According to DFT (PBEsol), SnInAu (R-3m) has a lowest optical phonon at the zone centre (negative if imaginary) of 35.09 cm⁻¹. According to PET-OMat-S (machine-learned potential), B$_7$NP$_6$ (I-4m2) (remark: without LO-TO splitting) has a highest zone-center phonon of 867 cm⁻¹. According to DFT (r2SCAN), In$_2$Zn$_2$NiPdZr$_2$ (P-4m2) (remark: without LO-TO splitting) has a highest zone-center phonon of 224 cm⁻¹. According to PET-OMat-S (machine-learned potential), SrBaNI (P-6m2) has a volume of 30.1 Å³ per atom. According to DFT (r2SCAN), CsH$_2$PO$_3$S (Cm) (remark: doubtful) has a hole mass (harmonic mean over directions) of 4.832 m_e. At the M05-2X level, MgCN$_2$ (R-3m) shows a computed band gap of 7.94 eV. According to DFT (PBEsol), ordered CuAl$_{0.5}$Ga$_{0.5}$S$_2$ (I-4) (remark: without LO-TO splitting) has a highest zone-center phonon of 431 cm⁻¹. At the hybrid DFT (HSE06) level, ScIn$_5$N$_6$ (P31m) shows a volume of 15.3 Å³ per atom. At the MACE-MPA-0 (machine-learned potential) level, Na₂YScSe₂S₂ (P2/m) shows a shear modulus (Hill average) of 25.61 GPa, a Young's modulus (Hill average) of 63.55 GPa, a highest zone-centre vibration of the computed cell of 271.5 cm⁻¹, an energy of mixing from Na2YScSe4 and Na2YScS4 in the P2/m structure of 6.478 meV/atom, a Poisson's ratio (Hill average) of 0.241 and a longitudinal speed of sound in a polycrystal of 4.598 km/s. At the r2SCAN+D3(BJ) level, TiHf$_2$S$_2$Se$_4$ (P3m1) shows a volume of 23.2 Å³ per atom. According to DD-r2SCANH, Mg$_2$SrH$_6$ (P4/mmm) has a computed smallest direct gap of 5.016 eV. According to DFT (r2SCAN), Cd$_2$BeS$_2$Se (Imm2) has a density of 4.662 g/cm³, a mean distance to the nearest neighbour of 2.381 Å, a lattice constant a of 3.879 Å, a lattice constant b of 3.939 Å, a lattice constant c of 17.57 Å and a mean distance from the Be site to its 4 nearest neighbours of 2.252 Å.